Calculated properties

r2SCAN run on rhombohedral Ge₅Si in No. 155, C on the Si site (C_Si), 1 out of 8 finished: substitution energy = 2.00 eV
HSE06 run on orthorhombic CuSbSe(010) surface in No. 62, film thickness 6.1 Å finished: electron affinity = 4.11 eV
r2SCAN run on Pd5Ni7 in C2/m, (100) surface, 11.7 Å film finished: work function = 4.72 eV
PBEsol run on orthorhombic Pd₄Ni₂Ge₂Si in No. 38, Zn on the Pd site (Zn_Pd) (site 1 of 3), 1 out of 16 finished: substitution energy = 0.89 eV
PBEsol run on tetragonal TiCuAl₄ in No. 139, neutral Cu vacancy (V_Cu), 24-atom supercell, referenced to the pure elements finished: defect formation energy = 1.61 eV
r2SCAN run on tetragonal Mg₃BN₃(110) surface in No. 123, film thickness 10.9 Å finished: electron affinity = 2.92 eV
HSE06 run on In2GaN3 in C2221, O substituting for N (next to 1 Ga and 3 In), 1 in 12 finished: theoretical widest gap near the Fermi level = 0.713 eV, theoretical gap between filled and empty levels = 0.000 eV
PET-MAD-S 1.6 (machine-learned potential) run on Sr2Ti2O5 in P4/mmm, neutral Sr vacancy (8-fold site), 36-atom cell, from the pure elements finished: defect formation energy = 3.28 eV
r2SCAN run on Au₂Ag₃, slab model of the (100) surface, ~10 Å thick, outermost Ag replaced by Cd finished: work function = 4.38 eV
PET-MAD-S 1.6 (machine-learned potential) run on orthorhombic Sc₆Rh₅Ge in No. 71 finished: lowest optical phonon at the zone centre (negative if imaginary) = 86.47 cm⁻¹
r2SCAN+rVV10 run on Mn5Si3-type Zr5Si3 in P63/mcm, Fe substituting for Zr (8-fold site), 1 in 20 finished: density of states within about 0.4 eV of the Fermi level = 0.488 states/eV per atom, spin polarisation near the Fermi level = -1.09 %, net spin moment of the cell = 3.583 μB, largest spin moment on one atom = 2.853 μB
r2SCAN run on Ir8Cu in I4/mmm, (110) surface, 22.9 Å film finished: work function = 5.64 eV